DFT results

* O-site N near the a-HfO2/a-In2O3 interface, 5.5 Å from interface 1 on the amorphous In2O3 side: DFT (r2SCAN) (remark: one site in one model; shallow levels aren't counted; includes a wider rearrangement of the stack; a more oxidized form may be more stable) stable charge across the gap of amorphous In2O3 5 e